We ran HSE06 on zinc substituting for zirconium in m-zirconium(IV) oxide (overall spin moment 0 μB when the defect charge is 0, 1 μB when it is -1) (remark: one charge is never the lowest (negative U); from an extrapolated curve; such values missed their lab check) and found that its relaxation energy in charge state 0, from the equilibrium geometry of charge state -1 is 3.30 eV and its relaxation energy in charge state -1, from the equilibrium geometry of charge state 0 is 4.09 eV.
When In on Si's site next to interstitial Cr in diamond cubic Si in Fd-3m (net spin 4 μB at charge +1 and 5 μB at charge 0) is calculated with HSE06 (remark: such values missed their lab check), the relaxation energy in charge state +1, from the equilibrium geometry of charge state 0 is 0.09 eV, the S_HR in charge state +1, from the geometry of charge state 0 is 5.3, the effective harmonic phonon energy of the q = +1 potential energy curve in the +1/0 configuration coordinate diagram is 17 meV, the relaxation energy in charge state 0, from the equilibrium geometry of charge state +1 is 0.09 eV, the S_HR in charge state 0, from the geometry of charge state +1 is 5.3 and the effective harmonic phonon energy of the q = 0 potential energy curve in the +1/0 configuration coordinate diagram is 17 meV.
We ran r2SCAN on a defect pair of an interstitial hydrogen atom and aluminum substituting for zirconium in hafnium zirconate in No. 7 (overall spin moment 0 μB when the defect charge is 0, 1 μB when it is -1) (remark: one charge is never the lowest (negative U); one charge would lose its carrier to a band; from an extrapolated curve; such values missed their lab check) and found that its relaxation energy in charge state -1, from the equilibrium geometry of charge state 0 is 0.84 eV and its S_HR in charge state -1, from the geometry of charge state 0 is 22.
When vanadium substituting for hafnium in tetragonal hafnium(IV) silicate in No. 141 (overall spin moment 0 μB when the defect charge is +1, 1 μB when it is 0) is calculated with DD-r²SCAN (remark: such values missed their lab check), the relaxation energy in charge state +1, from the equilibrium geometry of charge state 0 is 0.86 eV, the S_HR in charge state +1, from the geometry of charge state 0 is 18, the effective harmonic phonon energy of the q = +1 potential energy curve in the +1/0 configuration coordinate diagram is 39 meV, the relaxation energy in charge state 0, from the equilibrium geometry of charge state +1 is 0.93 eV, the S_HR in charge state 0, from the geometry of charge state +1 is 19 and the effective harmonic phonon energy of the q = 0 potential energy curve in the +1/0 configuration coordinate diagram is 40 meV.
We ran DD-r²SCAN on a defect pair of magnesium substituting for gallium and beryllium substituting for gallium in wurtzite gallium mononitride in No. 186 (overall spin moment 0 μB when the defect charge is 0, 1 μB when it is -1) (remark: one charge is never the lowest (negative U); the spin is unsure; from an extrapolated curve; such values missed their lab check) and found that its relaxation energy in charge state 0, from the equilibrium geometry of charge state -1 is 0.67 eV.
When a defect pair of an interstitial hydrogen atom and an oxygen-site vacancy in m-hafnium(IV) oxide (O site with Hf coordination number 3 and average bond distance 2.08 Å, supercell moment 1 μB for charge +2, 0 μB for charge +1, metastable atomic arrangement for charge +1) is calculated with r2SCAN (remark: one charge is never the lowest (negative U); the pair isn't bound at some charges; such values missed their lab check), the relaxation energy in charge state +2, from the equilibrium geometry of charge state +1 is 1.01 eV, the S_HR in charge state +2, from the geometry of charge state +1 is 33, the effective harmonic phonon energy of the q = +2 potential energy curve in the +2/+1 configuration coordinate diagram is 24 meV, the relaxation energy in charge state +1, from the equilibrium geometry of charge state +2 is 0.92 eV, the S_HR in charge state +1, from the geometry of charge state +2 is 31 and the effective harmonic phonon energy of the q = +1 potential energy curve in the +2/+1 configuration coordinate diagram is 23 meV.
When a defect pair of a gallium-site vacancy and hafnium substituting for indium in monoclinic indium gallium zinc oxide in No. 10 (cation-ordered, 6-fold O-coordinated In site at a mean 2.19 Å, total moment 0 μB (charge +2) and 1 μB (charge +1), metastable at charges +2 and +1) is calculated with HSE06 (remark: the same atoms are lower as another defect; the spin is unsure; may be a broken-symmetry spin state; such values missed their lab check), the relaxation energy in charge state +2, from the equilibrium geometry of charge state +1 is 0.79 eV, the S_HR in charge state +2, from the geometry of charge state +1 is 29, the effective harmonic phonon energy of the q = +2 potential energy curve in the +2/+1 configuration coordinate diagram is 21 meV, the relaxation energy in charge state +1, from the equilibrium geometry of charge state +2 is 1.25 eV, the S_HR in charge state +1, from the geometry of charge state +2 is 38 and the effective harmonic phonon energy of the q = +1 potential energy curve in the +2/+1 configuration coordinate diagram is 29 meV.
When a defect pair of an oxygen-site vacancy and fluorine substituting for oxygen in low quartz (silicon(IV) oxide) (overall spin moment 0 μB when the defect charge is +1, 1 μB when it is 0) is calculated with HISS (remark: such values missed their lab check), the relaxation energy in charge state +1, from the equilibrium geometry of charge state 0 is 2.23 eV and the relaxation energy in charge state 0, from the equilibrium geometry of charge state +1 is 2.53 eV.
We ran HISS on a defect pair of an oxygen-site vacancy and carbon substituting for aluminum in alpha-aluminum(III) oxide in No. 167 (overall spin moment 0 μB when the defect charge is +3, 1 μB when it is +2, metastable arrangement when it is +2) (remark: it has rearranged away from the named sites; one charge is never the lowest (negative U); an unsure charge correction; such values missed their lab check) and found that its relaxation energy in charge state +3, from the equilibrium geometry of charge state +2 is 1.87 eV, its S_HR in charge state +3, from the geometry of charge state +2 is 29, its effective harmonic phonon energy of the q = +3 potential energy curve in the +3/+2 configuration coordinate diagram is 59 meV, its relaxation energy in charge state +2, from the equilibrium geometry of charge state +3 is 1.79 eV, its S_HR in charge state +2, from the geometry of charge state +3 is 28 and its effective harmonic phonon energy of the q = +2 potential energy curve in the +3/+2 configuration coordinate diagram is 58 meV.
We ran HSE06 on P on O's site in β-Ga2O3 in C2/m (on the O site with 3 Ga neighbours at a mean 1.91 Å, net spin 1 μB at charge +2 and 0 μB at charge +1, in a metastable form at charge +1) (remark: one charge is never the lowest (negative U); such values missed their lab check) and found that its relaxation energy in charge state +2, from the equilibrium geometry of charge state +1 is 1.15 eV, its S_HR in charge state +2, from the geometry of charge state +1 is 34, its effective harmonic phonon energy of the q = +2 potential energy curve in the +2/+1 configuration coordinate diagram is 28 meV, its relaxation energy in charge state +1, from the equilibrium geometry of charge state +2 is 1.19 eV, its S_HR in charge state +1, from the geometry of charge state +2 is 33 and its effective harmonic phonon energy of the q = +1 potential energy curve in the +2/+1 configuration coordinate diagram is 31 meV.
We ran HSE06 on Pt on Ge's site in zinc-blende GeSi in F-43m (remark: unreliable, as a larger cell changes the relaxation energy greatly) and found that its relaxation energy for hole capture in charge state -1 is 0.16 eV.
When a defect pair of a nitrogen-site vacancy and phosphorus substituting for silicon in beta-trisilicon tetranitride in No. 176 (on N bonded to 3 Si at 1.74 Å on average, magnetization 0 μB per cell at charge -2 and 1 μB per cell at charge -3) is calculated with HISS (remark: a lower electronic state was found; it has rearranged away from the named sites; such values missed their lab check), the relaxation energy in charge state -2, from the equilibrium geometry of charge state -3 is 1.58 eV, the S_HR in charge state -2, from the geometry of charge state -3 is 30, the effective harmonic phonon energy of the q = -2 potential energy curve in the -2/-3 configuration coordinate diagram is 49 meV, the relaxation energy in charge state -3, from the equilibrium geometry of charge state -2 is 1.77 eV, the S_HR in charge state -3, from the geometry of charge state -2 is 63 and the effective harmonic phonon energy of the q = -3 potential energy curve in the -2/-3 configuration coordinate diagram is 25 meV.
When scandium substituting for magnesium in periclase (magnesium monoxide) (overall spin moment 0 μB when the defect charge is +1, 1 μB when it is 0) is calculated with r2SCAN (remark: such values missed their lab check), the relaxation energy in charge state +1, from the equilibrium geometry of charge state 0 is 1.26 eV, the S_HR in charge state +1, from the geometry of charge state 0 is 16, the effective harmonic phonon energy of the q = +1 potential energy curve in the +1/0 configuration coordinate diagram is 75 meV, the effective harmonic phonon energy of the q = 0 potential energy curve in the +1/0 configuration coordinate diagram is 69 meV and the spectral width of the emission at T = 0 K (h⁺ capture, initial q = 0) is 0.75 eV.
We ran r2SCAN on an interstitial hydrogen atom in zinc-blende gallium monophosphide in No. 216 (overall spin moment 1 μB when the defect charge is 0, 0 μB when it is -1, metastable arrangement when it is 0) (remark: one charge is never the lowest (negative U); such values missed their lab check) and found that its relaxation energy in charge state 0, from the equilibrium geometry of charge state -1 is 0.43 eV, its S_HR in charge state 0, from the geometry of charge state -1 is 25, its effective harmonic phonon energy of the q = 0 potential energy curve in the 0/-1 configuration coordinate diagram is 16 meV, its relaxation energy in charge state -1, from the equilibrium geometry of charge state 0 is 0.42 eV, its S_HR in charge state -1, from the geometry of charge state 0 is 18 and its effective harmonic phonon energy of the q = -1 potential energy curve in the 0/-1 configuration coordinate diagram is 22 meV.
We ran DD-r²SCAN on germanium substituting for phosphorus in ZB indium monophosphide (overall spin moment 1 μB when the defect charge is 0, 0 μB when it is -1) (remark: from an extrapolated curve; such values missed their lab check) and found that its relaxation energy in charge state 0, from the equilibrium geometry of charge state -1 is 0.14 eV and its S_HR in charge state 0, from the geometry of charge state -1 is 9.1.
When Mg on Al's site next to a vacancy of Al in wurtzite AlN in P63mc (net spin 2 μB at charge +2 and 1 μB at charge +1, in a metastable form at charge +1) is calculated with HISS (remark: the same atoms are lower as another defect; one charge is never the lowest (negative U); from an extrapolated curve; such values missed their lab check), the relaxation energy in charge state +2, from the equilibrium geometry of charge state +1 is 0.88 eV and the S_HR in charge state +2, from the geometry of charge state +1 is 12.
When a defect pair of an interstitial fluorine atom and magnesium substituting for silicon in 4H-carborundum (at a cubic (k) Si lattice site, total spin moment 2 μB in the +1 charge state and 1 μB in the 0 charge state) is calculated with HISS (remark: the spin is unsure; such values missed their lab check), the relaxation energy in charge state +1, from the equilibrium geometry of charge state 0 is 0.50 eV, the S_HR in charge state +1, from the geometry of charge state 0 is 14, the effective harmonic phonon energy of the q = +1 potential energy curve in the +1/0 configuration coordinate diagram is 32 meV, the relaxation energy in charge state 0, from the equilibrium geometry of charge state +1 is 0.62 eV, the S_HR in charge state 0, from the geometry of charge state +1 is 16 and the effective harmonic phonon energy of the q = 0 potential energy curve in the +1/0 configuration coordinate diagram is 34 meV.
When a titanium-site vacancy in rutile titanium(IV) oxide (overall spin moment 1 μB when the defect charge is -1, 0 μB when it is -2, metastable arrangement when it is -2) is calculated with DD-r²SCAN (remark: one charge is never the lowest (negative U); depends on the cell's size; such values missed their lab check), the relaxation energy in charge state -1, from the equilibrium geometry of charge state -2 is 1.51 eV, the S_HR in charge state -1, from the geometry of charge state -2 is 42, the effective harmonic phonon energy of the q = -1 potential energy curve in the -1/-2 configuration coordinate diagram is 32 meV, the relaxation energy in charge state -2, from the equilibrium geometry of charge state -1 is 1.51 eV, the S_HR in charge state -2, from the geometry of charge state -1 is 35 and the effective harmonic phonon energy of the q = -2 potential energy curve in the -1/-2 configuration coordinate diagram is 39 meV.
We ran r2SCAN on a defect pair of a gallium-site vacancy and zinc substituting for gallium in ZB gallium monoarsenide (overall spin moment 2 μB when the defect charge is 0, 1 μB when it is -1) (remark: the same atoms are lower as another defect; it has rearranged away from the named sites; the spin is unsure; such values missed their lab check) and found that its relaxation energy in charge state -1, from the equilibrium geometry of charge state 0 is 0.65 eV.
We ran DD-r²SCAN on molybdenum substituting for tin in rutile tin(IV) oxide (overall spin moment 1 μB when the defect charge is +1, 2 μB when it is 0) (remark: such values missed their lab check) and found that its relaxation energy in charge state +1, from the equilibrium geometry of charge state 0 is 0.91 eV, its S_HR in charge state +1, from the geometry of charge state 0 is 13, its effective harmonic phonon energy of the q = +1 potential energy curve in the +1/0 configuration coordinate diagram is 65 meV, its relaxation energy in charge state 0, from the equilibrium geometry of charge state +1 is 0.88 eV, its S_HR in charge state 0, from the geometry of charge state +1 is 13 and its effective harmonic phonon energy of the q = 0 potential energy curve in the +1/0 configuration coordinate diagram is 63 meV.
We ran r2SCAN on Ru on Zn's site in wurtzite ZnO in P63mc (net spin 5 μB at charge +1 and 4 μB at charge 0) (remark: one charge would lose its carrier to a band; from an extrapolated curve; such values missed their lab check) and found that its relaxation energy in charge state 0, from the equilibrium geometry of charge state +1 is 0.81 eV and its S_HR in charge state 0, from the geometry of charge state +1 is 36.
When a vacancy of O in wurtzite BeO in P63mc (net spin 0 μB at charge +2 and 1 μB at charge +1) is calculated with HSE06 (remark: such values missed their lab check), the relaxation energy in charge state +2, from the equilibrium geometry of charge state +1 is 2.04 eV, the S_HR in charge state +2, from the geometry of charge state +1 is 30, the effective harmonic phonon energy of the q = +2 potential energy curve in the +2/+1 configuration coordinate diagram is 61 meV, the relaxation energy in charge state +1, from the equilibrium geometry of charge state +2 is 2.04 eV, the S_HR in charge state +1, from the geometry of charge state +2 is 26 and the effective harmonic phonon energy of the q = +1 potential energy curve in the +2/+1 configuration coordinate diagram is 71 meV.
We ran r²SCAN with HSE06 band edges on Ni on Al's site in Ga7AlAs8 in F-43m (an ordered alloy) (remark: unreliable, as a larger cell changes the relaxation energy greatly; this method missed its lab check on levels) and found that its E_rel (e⁻ capture at q = 0) is 0.14 eV and its mean energy of the phonons coupled to electron capture by a center of charge 0 is 21 meV.
We ran r2SCAN on selenium substituting for oxygen in bixbyite diindium trioxide in No. 206 (overall spin moment 1 μB when the defect charge is +3, 0 μB when it is +2, metastable arrangement when it is +2) (remark: it has rearranged away from the named sites; one charge is never the lowest (negative U); such values missed their lab check) and found that its relaxation energy in charge state +3, from the equilibrium geometry of charge state +2 is 0.91 eV, its S_HR in charge state +3, from the geometry of charge state +2 is 51, its effective harmonic phonon energy of the q = +3 potential energy curve in the +3/+2 configuration coordinate diagram is 14 meV, its relaxation energy in charge state +2, from the equilibrium geometry of charge state +3 is 1.14 eV, its S_HR in charge state +2, from the geometry of charge state +3 is 61 and its effective harmonic phonon energy of the q = +2 potential energy curve in the +3/+2 configuration coordinate diagram is 16 meV.
We ran HSE06 on Si on Y's site in cubic Y2O3 in Ia-3 (on the Y site with 6 O neighbours at a mean 2.28 Å, net spin 1 μB at charge +2 and 0 μB at charge +1) (remark: such values missed their lab check) and found that its relaxation energy in charge state +2, from the equilibrium geometry of charge state +1 is 1.05 eV, its S_HR in charge state +2, from the geometry of charge state +1 is 28, its effective harmonic phonon energy of the q = +2 potential energy curve in the +2/+1 configuration coordinate diagram is 31 meV, its relaxation energy in charge state +1, from the equilibrium geometry of charge state +2 is 1.31 eV, its S_HR in charge state +1, from the geometry of charge state +2 is 33 and its effective harmonic phonon energy of the q = +1 potential energy curve in the +2/+1 configuration coordinate diagram is 35 meV.
We ran r2SCAN on oxygen substituting for nitrogen in h-boron nitride in No. 194 (overall spin moment 0 μB when the defect charge is +1, 1 μB when it is 0) (remark: such values missed their lab check) and found that its relaxation energy in charge state +1, from the equilibrium geometry of charge state 0 is 1.52 eV, its S_HR in charge state +1, from the geometry of charge state 0 is 28, its effective harmonic phonon energy of the q = +1 potential energy curve in the +1/0 configuration coordinate diagram is 51 meV, its effective harmonic phonon energy of the q = 0 potential energy curve in the +1/0 configuration coordinate diagram is 47 meV and its spectral width of the emission at T = 0 K (h⁺ capture, initial q = 0) is 0.75 eV.
We ran DD-r²SCAN on mercury substituting for titanium in tetragonal strontium titanium trioxide in No. 140 (overall spin moment 1 μB when the defect charge is +1, 0 μB when it is 0, metastable arrangement when it is +1) (remark: one charge is never the lowest (negative U); depends on the cell's size; may include a distortion of the host itself; such values missed their lab check) and found that its relaxation energy in charge state +1, from the equilibrium geometry of charge state 0 is 0.99 eV, its S_HR in charge state +1, from the geometry of charge state 0 is 36, its effective harmonic phonon energy of the q = +1 potential energy curve in the +1/0 configuration coordinate diagram is 21 meV, its relaxation energy in charge state 0, from the equilibrium geometry of charge state +1 is 1.09 eV, its S_HR in charge state 0, from the geometry of charge state +1 is 37 and its effective harmonic phonon energy of the q = 0 potential energy curve in the +1/0 configuration coordinate diagram is 23 meV.